Computed values

Crystal; Symmetry; System; Functional; Result
MoP2; Cmc2_1, No. 36; rhodium at the molybdenum position, 1 of 12 replaced; r²SCAN; "lattice constant a 3.168 Å; lattice constant b 11.19 Å; lattice constant c 4.999 Å; mean distance from the doped site to its 7 nearest neighbours 2.516 Å; change in volume per atom 0.067 %"
cubic inverse perovskite Ca3SiO; -; -; r²SCAN; lattice constant a 4.696 Å